First-principles data

amorphous InGa3Zn2O8 with an amorphous HfO2 overlayer, In atom (bonded to 4 O at 2.05 to 2.07 Å; 3.0 Å from the defect's centre; 5.4 Å into the amorphous InGa3Zn2O8 from the other interface) at an O vacancy with added 2 H (charge +4; 6.2 Å into the amorphous InGa3Zn2O8 from the interface) in a stack / HSE06 (remark: one small model of the interface; includes a wider rearrangement of the stack; atoms move off their sites; the passivant doesn't stay bonded at the defect) / ground-state intrinsic atomic orbital (IAO) charge on the indium atom 1.23 e